- bismuthinite (Bi2S3), +1.5% (100) biaxial strain, out-of-plane dimension fixed: r²SCAN+D3(BJ)-ATM E_strained − E_unstrained 3.407 meV atom⁻¹, mean in-plane stress (negative in compression) 1.424 GPa